Task: estimate the MACE-MPA-0 (machine-learned potential) result for Ca2Ag2SbAs [Pmm2].
Answer: lowest optical phonon at the zone centre (negative if imaginary) 39.89 cm⁻¹

Task: estimate the DFT-PBEsol result for L12 AuAg3 [Pm-3m] (at the lattice parameters of Ag3In).
Answer: lowest optical phonon at the zone centre (negative if imaginary) 88.24 cm⁻¹

Task: estimate the PET-MAD-S 1.6 (machine-learned potential) result for ordered Sc0.5In0.5N [P4/mmm] (-1% strain applied along the [100] axis).
Answer: lowest optical phonon at the zone centre (negative if imaginary) 169.5 cm⁻¹

Q: What does GFN1-xTB (tight binding) give for AlB3N2As2 [P3m1]?
A: The lowest optical phonon at the zone centre (negative if imaginary) is -119.5 cm⁻¹.

Q: What does PET-MAD-S 1.6 (machine-learned potential) give for SnSi4CGe4 [R3m]?
A: The lowest optical phonon at the zone centre (negative if imaginary) is 40.11 cm⁻¹.

Task: estimate the DFT (LDA) result for alpha′-InAg3 (+3% strain applied along the [001] axis) (remark: doubtful: the k-mesh, or the interpolation on it, may be too coarse).
Answer: lowest optical phonon at the zone centre (negative if imaginary) 98.48 cm⁻¹

Task: estimate the DFT-r2SCAN result for Mg5Zn2O7 [C2/m] (+4.5% uniaxial strain along [010], other dimensions held).
Answer: lowest optical phonon at the zone centre (negative if imaginary) 140.6 cm⁻¹, mean electronic relative permittivity 3.482 and long-wavelength refractive index (mean over directions) 1.866

Q: What does SevenNet-0 (machine-learned potential) give for TaSiC2 [P3m1]?
A: The lowest optical phonon at the zone centre (negative if imaginary) is 46.91 cm⁻¹.

Q: What does rigid-ion Morse (force field) give for GeSiO4 [Cmmm] (-1.5% biaxial strain in the (001) plane)?
A: The lowest optical phonon at the zone centre (negative if imaginary) is 168.8 cm⁻¹.

Q: What does DFT-r2SCAN give for fluorite-type CuAl2?
A: The lowest optical phonon at the zone centre (negative if imaginary) is 268.7 cm⁻¹.

Task: estimate the Stillinger-Weber (force field) result for wurtzite CdS [P63mc] (-1% biaxial strain in the (10-10) plane).
Answer: lowest optical phonon at the zone centre (negative if imaginary) 97.05 cm⁻¹

Q: What does SevenNet-l3i5 (machine-learned potential) give for AlScBiLaO6 [I-4]?
A: The lowest optical phonon at the zone centre (negative if imaginary) is -144.1 cm⁻¹.

Task: estimate the PET-OMAD-S (machine-learned potential) result for Zn2CdO3 [P63mc] (+2.4% strain applied along the [0001] axis).
Answer: lowest optical phonon at the zone centre (negative if imaginary) 28.42 cm⁻¹

Task: estimate the DFT-PBEsol result for BeS2 [Cccm].
Answer: lowest optical phonon at the zone centre (negative if imaginary) 120.0 cm⁻¹

Q: What does MACE-MPA-0 (machine-learned potential) give for CdBe4S4Te [R3m]?
A: The lowest optical phonon at the zone centre (negative if imaginary) is 42.04 cm⁻¹.

Q: What does DFT-PBEsol give for stannite CdCu2SiTe4 [I-42m] (P = 8 GPa)?
A: The lowest optical phonon at the zone centre (negative if imaginary) is 15.17 cm⁻¹.

Q: What does DFT-PBEsol give for CdPbS2 [R-3m]?
A: The lowest optical phonon at the zone centre (negative if imaginary) is 67.15 cm⁻¹.

Q: What does GFN1-xTB (tight binding) give for ordered In0.5Ga0.5P [P3m1]?
A: The lowest optical phonon at the zone centre (negative if imaginary) is 40.59 cm⁻¹.

Task: estimate the MACE-MPA-0 (machine-learned potential) result for Pt3NiGeSi3 [Pm].
Answer: lowest optical phonon at the zone centre (negative if imaginary) 49.02 cm⁻¹

Task: estimate the PET-OMat-S+D3(BJ) (machine-learned potential) result for GaNi2Ti2P [R3m].
Answer: lowest optical phonon at the zone centre (negative if imaginary) 139.4 cm⁻¹

Q: What does MACE-MPA-0 (machine-learned potential) give for Al4CuRh [P4/mmm]?
A: The lowest optical phonon at the zone centre (negative if imaginary) is 97.27 cm⁻¹.

Q: What does DFT-PBEsol give for Zn2SSe [P3m1]?
A: The lowest optical phonon at the zone centre (negative if imaginary) is 56.36 cm⁻¹ and the mean electronic relative permittivity is 6.608.

In experiments on unstrained TiBaO3 (P4mm), the electronic permittivity is 5.76 (approximate, square of visible refractive index 2.4) and the size of the birefringence is 0.064 (single crystal, at 600 nm). In experiments on unstrained TiBaO3 (perovskite), the refractive index is 2.4 (optical).
Q: What does DFT-PBE give for rhombohedral TiBaO3 [R3m] (uniaxial ε_[0001] = -1.5%, ε⊥ = 0)?
A: The lowest optical phonon at the zone centre (negative if imaginary) is 159.1 cm⁻¹, the mean electronic relative permittivity is 5.670, the long-wavelength refractive index (mean over directions) is 2.381 and the birefringence (extraordinary less ordinary index) is -0.138.

Task: estimate the MACE-MPA-0 (machine-learned potential) result for CuAu-ordered In0.5Ga0.5Sb (-1.2% strain applied along the [100] axis).
Answer: lowest optical phonon at the zone centre (negative if imaginary) 48.62 cm⁻¹